Computed values

Formula, Symmetry, Case, Functional, Electron-phonon coupling strength
Ge1 Ni2 Sc1, Fm-3m, -, linear response in r²SCAN, 1.21
Si4 Ti3 V1, Pm, -, linear response in r²SCAN, 0.33
ScV2MoC3H, R3m, -, linear response in PBEsol, 0.69
Ni1 Tc9, Amm2, spin-orbit: if heavy, linear response in r²SCAN, 1.02
C2 Nb1 Zr1, P4/nmm, spin-orbit: if heavy, linear response in r²SCAN, 1.15
Al3 B8 Li1, P6/mmm, spin-orbit: if heavy, linear response in r²SCAN, 0.33
Nb1 O1 Ti2, Cmmm, spin-orbit: if heavy, linear response in r²SCAN, 0.26
In1 Nb2 Ti2, I4/mmm, -, linear response in r²SCAN, 0.59
As3 Y4, R-3m, -, linear response in r²SCAN, 0.24
β1-Cu3Al, Fm-3m, -, linear response in r²SCAN, 0.30
As1 Ge1 V6, Pm-3, -, linear response in r²SCAN, 0.90
N6 Nb2 Sc3 Zr1, Cmcm, -, linear response in PBEsol, 0.42
C1 N4 V5, P-6m2, -, linear response in PBEsol, 0.26
Mg2TiN2, P-3m1, spin-orbit: if heavy, linear response in r²SCAN, 0.36
O7 Sc8, R-3m, -, linear response in r²SCAN, 1.22
N5 Zr6, P4/mmm, -, linear response in PBEsol, 0.86